Simulation summary

cubic In$_{3}$Sn in Fm-3m by DFT (LDA) (remark: doubtful) → density of states within about 0.4 eV of the Fermi level 0.443 states/eV per atom
trigonal NbSSe in P3m1, neutral $\mathrm{V_{S}}$ (site 2 of 4), supercell of 36 atoms by DFT-r2SCAN (remark: doubtful) → density of states within about 0.4 eV of the Fermi level 0.646 states/eV per atom
CuAl2SiN4 in P-6m2, Li substituting for Cu, 1 in 4 by DFT-PBEsol → density of states within about 0.4 eV of the Fermi level 0.191 states/eV per atom
rock salt tin monoarsenide, $\mathrm{Sb_{As}}$, 3.7% Sb-doped by DFT-r2SCAN (remark: doubtful) → density of states within about 0.4 eV of the Fermi level 0.392 states/eV per atom
hexagonal TiCrP in P-62m, $\mathrm{Nb_{Cr}}$, 1-in-9 replacement by DFT-r2SCAN → density of states within about 0.4 eV of the Fermi level 0.645 states/eV per atom
trigonal ordered SnS$_{1.5}$Te$_{0.5}$ in P3m1, neutral $\mathrm{V_{S}}$ (site 1 of 3), supercell of 24 atoms by PBE+D3(BJ) → density of states within about 0.4 eV of the Fermi level 0.285 states/eV per atom
orthorhombic Ta$_{3}$Hf$_{3}$Ti$_{2}$Si$_{8}$ in Pmm2 by DFT-PBE → density of states within about 0.4 eV of the Fermi level 0.521 states/eV per atom
LuCu5 in F-43m, Pd substituting for Cu (16-fold site), 1 in 20 by WC → density of states within about 0.4 eV of the Fermi level 0.487 states/eV per atom
trigonal Ti$_{4}$AlCN$_{2}$ in P3m1, $\mathrm{Mn_{Ti}}$ (site 6 of 8), 4.17% Mn-doped by DFT-PBEsol (remark: doubtful) → density of states within about 0.4 eV of the Fermi level 0.407 states/eV per atom
NbWSe4 in P-6m2, neutral Nb vacancy, 24-atom cell by DFT-PBE → density of states within about 0.4 eV of the Fermi level 0.279 states/eV per atom
orthorhombic AgCuIn$_{4}$ in Cmme by r2SCAN+SOC → density of states within about 0.4 eV of the Fermi level 0.325 states/eV per atom
orthorhombic CoNiB$_{2}$ in Amm2 by DFT-PBE → density of states within about 0.4 eV of the Fermi level 0.488 states/eV per atom